When B2 MnPd (Pm$\bar{3}$m, cubic) (-2% [001] uniaxial strain) is calculated with PET-OMat-S (machine-learned potential), the ΔE vs. the undeformed cell is -0.206 meV atom⁻¹ and the axial stress under uniaxial loading (tensile positive) is 0.072 GPa.
When NbMo$_3$N$_4$ (P$\bar{6}$m2, hexagonal) ((10$\bar{1}$0) plane strained biaxially by +2%, remaining dimensions unchanged) is calculated with PET-OMat-S (machine-learned potential), the ΔE vs. the undeformed cell is 20.79 meV atom⁻¹ and the average in-plane normal stress (+ tensile, − compressive) is 15.29 GPa.
We ran GFN1-xTB (tight binding) on SnGe$_7$ (P3m1, trigonal) (+1.5% isotropic strain within the (0001) plane) and found that its ΔE vs. the undeformed cell is 3.781 meV atom⁻¹ and its average in-plane normal stress (+ tensile, − compressive) is 1.625 GPa.
When HfZr$_3$O$_8$ (Amm2, orthorhombic) (-0.5% isotropic strain within the (010) plane) is calculated with PBEsol, the ΔE vs. the undeformed cell is 0.672 meV atom⁻¹ and the average in-plane normal stress (+ tensile, − compressive) is -1.582 GPa.
We ran PET-OMAD-S (machine-learned potential) on YSc$_2$Al$_3$N$_6$ (C2/m, monoclinic) (+2% isotropic strain within the (001) plane) and found that its ΔE vs. the undeformed cell is 11.38 meV atom⁻¹ and its average in-plane normal stress (+ tensile, − compressive) is 8.532 GPa.
When CaHgOS (P6$_3$mc, hexagonal) (-1.6% isotropic strain within the (0001) plane) is calculated with r2SCAN, the ΔE vs. the undeformed cell is 3.729 meV atom⁻¹ and the average in-plane normal stress (+ tensile, − compressive) is -1.914 GPa.
When NiCu3 (Cmmm) (+1.2% biaxial strain in the (100) plane) is calculated with PET-OMat-S (machine-learned potential), the ΔE vs. the undeformed cell is 2.804 meV atom⁻¹ and the average in-plane normal stress (+ tensile, − compressive) is 3.247 GPa.
When Mo$_2$S$_3$Te (P$\bar{6}$m2, hexagonal) ((0001) plane strained biaxially by +2%, remaining dimensions unchanged) is calculated with LDA, the ΔE vs. the undeformed cell is 12.48 meV atom⁻¹ and the average in-plane normal stress (+ tensile, − compressive) is 5.141 GPa.